First-principles data

When the reaction Ir(acac)(CO)2* + O* → Ir(CH3C(O)CC(CH3)O)(CO)2* + OH* on Ir(211) (acac: acetylacetonate) is calculated with rev-vdW-DF2 (remark: this method missed its lab check), the reaction barrier referenced to the separately adsorbed reactants is 2.18 eV.

When the reaction W(C6H6)2* + O* → W(cyclo[CCHCHCHCHCH])(C6H6)* + OH* on W(110) is calculated with RPBE//rev-vdW-DF2, the reaction barrier referenced to the separately adsorbed reactants is 1.38 eV.

We ran rev-vdW-DF2 on the reaction CH2C* + O* → CHC* + OH* on Rh(111) (remark: this method missed its lab check) and found that its reaction barrier referenced to the separately adsorbed reactants is 1.54 eV.

When the reaction MoCl5* + SiCl3* → MoCl4* + SiCl4* on Si-terminated tetragonal MoSi2(112) is calculated with r²SCAN+rVV10//rev-vdW-DF2 (remark: the same calculation in rev-vdW-DF2 missed its lab check; a lower path, on which other bonds change too, may exist; further bonds break past the saddle), the reaction barrier referenced to the separately adsorbed reactants is 1.64 eV.

When the surface reaction (CH₃)₂NNH₂(ads) + O(ads) → CH₃N(CH₂)NH₂(ads) + OH(ads) on Ru(0001) is calculated with rev-vdW-DF2 (remark: this method missed its lab check), the reaction barrier referenced to the separately adsorbed reactants is 1.38 eV.

When the elementary step WBr₅(ads) + Si(ads) → WBr₄(ads) + SiBr(ads) on tetragonal WSi₂(112) with Si termination is calculated with RPBE//rev-vdW-DF2 (remark: further bonds break past the saddle), the reaction barrier referenced to the separately adsorbed reactants is 0.84 eV.

We ran RPBE//rev-vdW-DF2 on the reaction RuCl2(CO)3* + Si* → RuCl(CO)3* + SiCl* on Ru/Si-terminated CsCl-type RuSi(110) and found that its reaction barrier referenced to the separately adsorbed reactants is 0.41 eV.

We ran optB88-vdW//rev-vdW-DF2 on cyclo[C(CHCH<sub>3</sub>)CHCHCHCH]* + O* → cyclo[C(CHCH<sub>2</sub>)CHCHCHCH]* + OH* on Co(0001) (remark: the same calculation in rev-vdW-DF2 missed its lab check) and found that its reaction barrier referenced to the separately adsorbed reactants is 1.15 eV.

We ran optB88-vdW//rev-vdW-DF2 on N(CH<sub>3</sub>)<sub>2</sub>(a) + CH<sub>3</sub>OH(a) → HN(CH<sub>3</sub>)<sub>2</sub>(a) + CH<sub>3</sub>O(a) on a Mo(111) surface (remark: the same calculation in rev-vdW-DF2 missed its lab check) and found that its reaction barrier referenced to the separately adsorbed reactants is 0.20 eV.

When the surface step CoCl* + H* → Co* + HCl* over Si-terminated CoSi<sub>2</sub>(111) is calculated with RPBE//rev-vdW-DF2, the reaction barrier referenced to the separately adsorbed reactants is 1.25 eV.

When the step in which adsorbed ScCl<sub>2</sub> and adsorbed H react to give adsorbed ScCl and adsorbed HCl on Al/Sc-terminated Al<sub>3</sub>Sc(111) is calculated with optB88-vdW//rev-vdW-DF2 (remark: the same calculation in rev-vdW-DF2 missed its lab check; only an estimate, as no saddle converged), the reaction barrier referenced to the separately adsorbed reactants is 2.90 eV.

We ran RPBE//rev-vdW-DF2 on the Langmuir–Hinshelwood reaction SiH<sub>4</sub>* + F* → SiH<sub>3</sub>* + HF* on the Si termination of PtSi(011) (axis convention b < a < c) and found that its reaction barrier referenced to the separately adsorbed reactants is 1.96 eV.

When H<sub>2</sub>* + O* → OH* + H* on RuAl (100), Al-terminated surface is calculated with r²SCAN+rVV10//rev-vdW-DF2 (remark: the same calculation in rev-vdW-DF2 missed its lab check), the reaction barrier referenced to the separately adsorbed reactants is 0.17 eV.

When the reaction AlH(CH3)2Cl* + TaCl4* → Al(CH3)2Cl* + TaHCl4* on Al-terminated Al3Ta(110) is calculated with RPBE//rev-vdW-DF2 (remark: the program warned about an electronic state; the barrier may be too low, as DFT didn't follow the whole path; a much lower path may exist), the reaction barrier referenced to the separately adsorbed reactants is 1.91 eV.

We ran r²SCAN+rVV10//rev-vdW-DF2 on the reaction Ni(acac)* + O* → Ni(CH3C(O)CHC(CH2)O)* + OH* on Ni(111) (acac: acetylacetonate) (remark: the same calculation in rev-vdW-DF2 missed its lab check; the barrier may be too low, as DFT didn't follow the whole path) and found that its reaction barrier referenced to the separately adsorbed reactants is 0.64 eV.

When the reaction Al(CH3)2Cl* + TiI4* → Al(CH3)2ClI* + TiI3* on Al-terminated Al3Ti(110) is calculated with RPBE//rev-vdW-DF2 (remark: an adsorbate has partly split; close to its periodic image, so may depend on the cell's size; only an estimate, as no saddle converged), the reaction barrier referenced to the separately adsorbed reactants is 0.36 eV.